Computed values

| Compound | Symmetry | System | Theory | Remark | Result |
|---|---|---|---|---|---|
| Bi25Li2Mg24Na26Rh | P2 | - | r2SCAN+rVV10 | - | volume 28.0 Å³/atom |
| Os2Pr | Ama2 | - | HSE | 4f levels left out | theoretical band gap 0.00 eV |
| AlFeLa2O6 | R-3 | (01-15) face | r2SCAN+U | - | surface energy 1.46 J/m2 |
| palladium(III) oxide | Cmmm | - | r²SCAN | - | theoretical band gap 0.00 eV |
| Sr8ZrTi6TeO24 | P-1 | - | r2SCANh | - | formation energy -3.26 eV/atom |
| Mo36N19 | Cm | - | r²SCAN | - | formation energy -0.36 eV/atom |
| F8Pd3Zn | Cmmm | (100) face | r2SCAN+rVV10 | - | surface energy 0.71 J/m2 |
| MgRh2Ga | P4/mmm | (102) surface | r²SCAN | - | surface energy 1.85 J/m2 |